Calculated properties

formula & symmetry & theory & remark & result \\
\hline
C₁₈H₁₅Cl₃CoN₂ & #2 & r2SCAN+rVV10 & - & average partial charge on nitrogen by Bader partitioning -1.35 e; average partial charge on hydrogen by Bader partitioning 0.13 e; average partial charge on cobalt by Bader partitioning 1.17 e; average partial charge on carbon by Bader partitioning 0.09 e; average partial charge on chlorine by Bader partitioning -0.69 e \\
SnMn₂K₃Br₉ & #164 & r2SCAN+U+rVV10 shifted to the HSE06 gap & - & n⊥c (λ = 589 nm) 2.03; real part of the refractive index for E ∥ c at 589 nm 2.06 \\
Ga₂Ir₄CrSc & #123 & r²SCAN & metallic, and in good metals electrons carry most of the heat & bulk/shear modulus ratio 2.35; P-wave velocity VP 4.97 km s⁻¹; S-wave velocity VS 2.59 km s⁻¹; average sound velocity 2.90 km s⁻¹; Debye temperature 355 K; minimum lattice contribution to the thermal conductivity 0.95 W/(m·K) \\
Ag6Cl5F & C2/m & r2SCAN + spin-orbit coupling & - & r2SCAN band gap with spin-orbit coupling 1.05 eV \\